reaction Sc(N(CH3)2)* + H* → Sc* + HN(CH3)2* on Sc/Si-terminated ScSi(010) (axes c < a < b) by rev-vdW-DF2 (remark: the saddle is only one stage's, and another may be higher; DFT didn't follow the whole path) -> Sc-N bond length in the transition state (breaking bond) 2.21 Å, transition-state N–H distance for the bond being formed 1.33 Å, rigid-slab imaginary frequency at the first-order saddle point, given as a positive number 1161 cm⁻¹, net atomic Bader charges summed over the adsorbate in the transition state -0.05 e, ZPVE correction to the forward barrier height 0.00 eV
Pd in place of one Mo atom in the top plane of the stepped Mo(321) surface by rev-vdW-DF2 -> height h of Pd above the top atoms of the bare surface 0.08 Å, shift of Pd from its lattice site 0.10 Å, nearest-neighbor Pd–Mo distance 2.64 Å, atoms-in-molecules (AIM) charge of palladium -0.73 e, maximum displacement of the host atoms 0.10 Å
dissociation of adsorbed Al(C2H5)3 into adsorbed Al(C2H5)2 and C2H5 on the Al/Ir-terminated IrAl(110) surface bearing 6.8 Cl atoms per nm², 1.02 nm² cell by rev-vdW-DF2 (remark: this method missed its lab check on clean surfaces' barriers; an adsorbed state may be short-lived; it may split as it lands; the saddle is mainly another motion than the bond's breaking) -> activation barrier relative to the adsorbed reactant 0.34 eV
cubic SrTiO3 in Pm-3m, Pt on Sr's site by r2SCAN with HSE06 band edges (remark: not converged with the cell's size; spin-orbit coupling matters here, and is left out; less sure for a partly filled d or f shell; a charge may not be stable; an unsure finite-size correction; the carriers may be the host's own; the host's gap is unsure) -> (+6/+5) CTL above the VBM 0.28 eV, (+6/+5) CTL below the CBM 3.05 eV
amorphous Ga-Zn oxide (Ga:Zn = 5:1), O atom (bonded to 2 Ga and 1 Zn; 3.43 Å from the defect) at an O vacancy (charge +2; the missing O was bonded to 3 Ga; nearest metals Ga at 2.3 Å, Ga at 2.3 Å, Ga at 2.9 Å, Ga at 3.0 Å and Zn at 3.3 Å) by HSE06 on r2SCAN geometries (remark: such values missed their lab check; a learned potential made the glass; includes a lasting rearrangement of the glass) -> ¹⁷O quadrupole coupling constant (C_Q) 6.16 MHz
BH3* decomposition to BH2* and H* on the (111) face of iridium carrying 3.1 acetylacetonate groups per square nanometer, 1.61 nm² cell, acac: acetylacetonate by harmonic transition-state theory on RPBE//rev-vdW-DF2 (remark: an adsorbed state may be short-lived; the layer has a lower arrangement that the search missed; the search may have missed a lower arrangement of the layer; no saddle was found on the path; further bonds break past the saddle) -> log₁₀ of the forward rate constant k_f (s⁻¹) at 200 °C 7.6, log₁₀ of the forward rate constant k_f (s⁻¹) at 300 °C 8.7, log₁₀ of the forward rate constant k_f (s⁻¹) at 400 °C 9.5
uncovered (0001) face of ruthenium, surface Ru atom (bonded to 9 Ru, and to Br of the adsorbate; level with the adsorbate-free surface's top heavy atom; one of 3 alike) beside intact adsorbed SiBr4, coverage 0.99 per nm² by r2SCAN ΔSCF on r2SCAN+rVV10 geometries (remark: its lab check passed, but had no case like this; at best metastable, as a reacted form is lower) -> Ru 3d5/2 binding energy (referenced to the Fermi level, calibrated to one measured line) 279.68 eV, ΔE_B(Ru 3d5/2) relative to the substrate line -0.31 eV, initial-state part of BE(Ru 3d5/2) − BE(substrate Ru 3d5/2) -0.26 eV, relaxation contribution to the Ru 3d5/2 chemical shift with respect to the substrate peak -0.05 eV
ScAl in Pm-3m, Mn diffusing by the vacancy mechanism, on Sc's site, paired with a vacancy of Sc by r²SCAN (remark: not checked against measurements) -> solute–vacancy binding enthalpy at 0 K (positive when the pair is bound) 0.14 eV
a-InGaZnO4 model prepared by cooling at 3 K/ps, H atom (of a hydroxyl; nearest O at 1.022 and 1.54 Å; its O has Ga at 1.90 Å (which has 4 O), Zn at 2.03 Å (4 O), Zn at 2.15 Å (5 O)) at interstitial H (charge -1; as a hydroxyl; nearest metals Ga at 2.3 Å, Zn at 2.4 Å, Zn at 2.5 Å, Zn at 2.6 Å and In at 2.6 Å) by HSE06 on r2SCAN geometries (remark: such values missed their lab check, which had only other elements; a learned potential made the glass; it may ionize in a larger cell; metals trap two of the electrons, and in HSE06 such forms are almost never as stable as charge +1) -> electric quadrupole coupling constant C_Q of the ²H nucleus 0.142 MHz, EFG asymmetry parameter η 0.14
Pt(111)/w-Al0.67Sc0.33N(0001)/Pt(111) capacitor in short circuit, 8 cation planes thick, ordered alloy with zigzag chains of the rarer cation, fcc Pt strained to fit the film, single domain, with In in place of all the outermost cations at its top interface, polarized away from the top interface by r2SCAN+rVV10 (remark: not checked against measurements; an interface reacted) -> out-of-plane polarisation at the film centre normalised to the bulk value 97 %
bare MgO(100), reaction TiCl4 → TiCl3* + Cl* (dissociative adsorption), 1.41 nm² cell by r2SCAN+rVV10 (remark: the saddle covers only part of the step) -> TS distance between the Ti and O atoms that become bonded 1.94 Å, TS distance between the Cl and Mg atoms that become bonded 3.18 Å, TS bond length of the Ti–Cl bond that is cleaved 2.27 Å, lower bound on the imaginary mode frequency at the first-order saddle point 53 cm⁻¹
a-InZnO (In:Zn = 1:2), O atom (bonded to 1 In and 3 Zn at 2.01 to 2.13 Å), defect-free, quenched sample 7 by r2SCAN with semicore states (remark: such values missed their lab check; a learned potential made the glass) -> ¹⁷O quadrupole coupling constant (C_Q) -1.59 MHz
amorphous In-Ga-Zn oxide (In:Ga:Zn = 2:1:1), Ga atom (with a share of the trapped electrons; neighbours O at 1.85, 1.87 and 1.90 Å; nearest metal In at 2.80 Å; 1.52 Å from the defect) at an O vacancy with one H 2.1 Å away (charge -1; as H on metal; the missing O was bonded to 2 In and 1 Ga; the metals nearest to the vacant site are Ga at 1.5 Å, In at 1.7 Å, In at 2.3 Å, Ga at 3.8 Å and In at 3.9 Å) by HSE06 on r2SCAN geometries (remark: such values missed their lab check; a learned potential made the glass; metals trap two of the electrons, and in HSE06 such forms are almost never as stable as charge +1) -> ⁷¹Ga QCC (C_Q) -8.8 MHz, EFG asymmetry parameter η 0.76
wurtzite GaN in P63mc, Li on Ga's site next to O on N's site, charge 0, spin 1/2, about Cs symmetry, nucleus: Ga with 4 N at 1.94 to 1.95 Å, 4.38 Å from the atom with the most spin, mean of 2 alike by HSE (remark: the isotropic part lacks core polarization) -> gallium-69 contact hyperfine constant -7.23 MHz, ⁶⁹Ga anisotropic hyperfine parameter b (A∥ = a + 2b) 0.81 MHz
NiAl in Pm-3m, randomly placed B atoms on Al sites, 6.1 per 100 lattice sites, or 12% of the Al sites by GGA-PBEsol (remark: many defects may have changed form on relaxing) -> g(E_F), electronic density of states per atom at the Fermi level 0.38 states/(eV atom)
layered h-AlN (constrained flat) with 18.8 cat.% Mg and charge-compensating nitrogen vacancies (6.25% of N sites), stress-free, one quasi-random Al39Mg9N45 cell by DFT-LDA (remark: not checked against measurements) -> energy relative to the wurtzite phase 55.1 meV per formula unit